DFT results

substitutional Co on the Ni site at the Σ3 (112)[1-10] symmetric tilt grain boundary of CsCl-type NiAl, Ni substitutional site, 2.4 Å off the boundary plane, 1 solute/0.80 nm² by r2SCAN (remark: not checked against measurements) -> ΔE_seg from a substitutional site in bulk NiAl (negative = attractive) -0.04 eV